First-principles data

r2SCANh predicts that Ca2YSbO6 [C2/m, #12] has a formation energy of -2.92 eV/atom.

r2SCAN+U gives AcMoO3 [Pnma, #62] a formation energy of -2.94 eV/atom.